DFT results

cesium rubidium gallium oxide (CsRb2GaO3) (C2/m)
functional: r²SCAN with spin–orbit coupling
spin splitting of the valence band: 0.00 meV
VB spin-splitting coefficient α: 0.00 eV Å
conduction band spin-splitting energy: 0.00 meV
conduction-band spin-splitting coefficient α: 0.00 eV Å

Cs2B12Cl12 (R-3)
functional: r²SCAN with spin–orbit coupling
spin splitting of the valence band: 0.00 meV
VB spin-splitting coefficient α: 0.00 eV Å
conduction band spin-splitting energy: 0.00 meV
conduction-band spin-splitting coefficient α: 0.00 eV Å

C34H28N6O2 (P-1)
functional: r²SCAN with spin–orbit coupling
spin splitting of the valence band: 0.00 meV
VB spin-splitting coefficient α: 0.00 eV Å
conduction band spin-splitting energy: 0.00 meV
conduction-band spin-splitting coefficient α: 0.00 eV Å

CoAsO4 (Imma)
functional: r²SCAN with spin–orbit coupling
spin splitting of the valence band: 0.00 meV
VB spin-splitting coefficient α: 0.00 eV Å
conduction band spin-splitting energy: 0.00 meV
conduction-band spin-splitting coefficient α: 0.00 eV Å

C12H18O5 (P-1)
functional: r²SCAN with spin–orbit coupling
spin splitting of the valence band: 0.00 meV
VB spin-splitting coefficient α: 0.00 eV Å
conduction band spin-splitting energy: 0.00 meV
conduction-band spin-splitting coefficient α: 0.00 eV Å

Ca2SbBr (C2/c)
functional: r²SCAN with spin–orbit coupling
spin splitting of the valence band: 0.00 meV
VB spin-splitting coefficient α: 0.00 eV Å
conduction band spin-splitting energy: 0.00 meV
conduction-band spin-splitting coefficient α: 0.00 eV Å

W2TeSe3 (P-6m2)
functional: r²SCAN with spin–orbit coupling
spin splitting of the valence band: 390 meV
conduction band spin-splitting energy: 7 meV

TiN4O12 (P21/c)
functional: r²SCAN with spin–orbit coupling
spin splitting of the valence band: 0.00 meV
VB spin-splitting coefficient α: 0.00 eV Å
conduction band spin-splitting energy: 0.00 meV
conduction-band spin-splitting coefficient α: 0.00 eV Å

C9H10N2 (P21)
functional: r²SCAN with spin–orbit coupling
spin splitting of the valence band: 0.00 meV
conduction band spin-splitting energy: 0.00 meV

BiBa4Te2Cl (I4/mmm)
functional: r²SCAN with spin–orbit coupling
spin splitting of the valence band: 0.00 meV
VB spin-splitting coefficient α: 0.00 eV Å
conduction band spin-splitting energy: 0.00 meV
conduction-band spin-splitting coefficient α: 0.00 eV Å

lithium calcium protactinium sulfide (LiCaPaS4) (Imma)
functional: r²SCAN with spin–orbit coupling
spin splitting of the valence band: 0.00 meV
VB spin-splitting coefficient α: 0.00 eV Å
conduction band spin-splitting energy: 0.00 meV
conduction-band spin-splitting coefficient α: 0.00 eV Å

Y3Ag4AlS8 (C2/m)
functional: r²SCAN with spin–orbit coupling
spin splitting of the valence band: 0.00 meV
VB spin-splitting coefficient α: 0.00 eV Å
conduction band spin-splitting energy: 0.00 meV
conduction-band spin-splitting coefficient α: 0.00 eV Å